formula & system & functional & remark & result \\
\hline
bare (100) face of TiN & reaction MoCl5 → MoCl5* (between the inhibitors) at a full inhibitor layer of benzenethiol (bound by PhSH → C6H5S* + ½ H2; 2.8 per nm²), 10 Pa gas pressure, 1.78 nm² cell & transition-state theory on rev-vdW-DF2//r2SCAN+rVV10 & not checked against measurements; a lower path may exist; from a constrained structure, not a true saddle; the inhibitors move aside, over an unknown barrier; the product can fall back, so it assumes a further step that takes 1 s; the top may be a constrained point on the way into the layer; with estimated vibrations & log10(r$_{net}$ / s⁻¹) per site at 250 °C, competing reactions neglected -5.0; log10(r$_{net}$ / s⁻¹) per site at 400 °C, competing reactions neglected -1.1; log10(r$_{net}$ / s⁻¹) per site at 550 °C, competing reactions neglected -1.5 \\
amorphous HfO$_{2}$ with 6.7×10¹⁴ OH/cm² & reaction O-H* + HfCpCl3 → O-HfCl3* + CpH (HfCpCl3 = trichloro(cyclopentadienyl)hafnium) at a full inhibitor layer of acetylacetone (enol) (bound by Hacac + OH* → C5H7O2* + H2O; 3.3 per nm²), 10 Pa gas pressure, 1.19 nm² cell & transition-state theory on r2SCAN+rVV10 & not checked against measurements; a surface atom is drawn up, over an unknown barrier; an unconfirmed saddle; one patch of a glass that a learned potential made; with estimated vibrations & log10(r$_{net}$ / s⁻¹) per site at 150 °C, competing reactions neglected -21.4; log10(r$_{net}$ / s⁻¹) per site at 250 °C, competing reactions neglected -17.7; log10(r$_{net}$ / s⁻¹) per site at 350 °C, competing reactions neglected -15.1 \\
methylated amorphous SiO2 (a model of SiOCH), with 2.8 Si-CH3 and 1.4 OH per nm², carrying the product of O-H* + Mo(NMe2)4 → O-Mo(NMe2)3* + HNMe2 & reaction Mo(NMe2)3* + H2 → MoH(NMe2)2* + HNMe2, supercell area of 1.45 nm² & rev-vdW-DF2//r2SCAN+rVV10 & not checked against measurements; a structure isn't fully relaxed; one patch of a glass that a learned potential made; the reference surface isn't in its lowest form; the reference surface relaxed to a lower form; the slab may have a lower form & ΔE, separated reactants → adsorbed products 0.01 eV; ΔE$_{r}$ for non-interacting reactants going to non-interacting products 0.78 eV; desorption energy E$_{des}$ of the gas-phase product 0.77 eV \\
W(110) (clean surface) & reaction MoCl5 → MoCl4* + Cl* at a full inhibitor layer of butylsilane (bound by SiH3(nBu) → SiC4H11* + ½ H2; 4.7 per nm²), 10 Pa gas pressure, 1.48 nm² cell & transition-state theory on rev-vdW-DF2//r2SCAN+rVV10 & not checked against measurements; from a constrained structure, not a true saddle; its electronic state is in doubt; other bonds change too; the adsorbed precursor is ionized, so this holds only at about one per cell; the inhibitors move aside, over an unknown barrier; the top is only an upper limit; the top may be a constrained point on the way into the layer; with estimated vibrations & log10(r$_{net}$ / s⁻¹) per site at 250 °C, competing reactions neglected -2.7; log10(r$_{net}$ / s⁻¹) per site at 400 °C, competing reactions neglected -2.3; log10(r$_{net}$ / s⁻¹) per site at 550 °C, competing reactions neglected -2.0 \\
Ru(0001) (clean surface) & reaction Ru(tmm)(CO)3 → C7H5O3Ru* + H* (by C-H scission; Ru(tmm)(CO)3 = tricarbonyl(trimethylenemethane)ruthenium) at a full inhibitor layer of diethyl sulfide (bound by Et2S → C2H5S* + C2H5*; 2.5 per nm²), 10 Pa gas pressure, 1.57 nm² cell & transition-state theory on r2SCAN+rVV10 & not checked against measurements; from a constrained structure, not a true saddle; the inhibitors move aside, over an unknown barrier; the top may be a constrained point on the way into the layer; with estimated vibrations & lg(A/s⁻¹) for the forward reaction of the adsorbed reactant, T = 250 °C 12.8; lg(k/s⁻¹) for the reaction starting from the adsorbed state, 250 °C 3.3 \\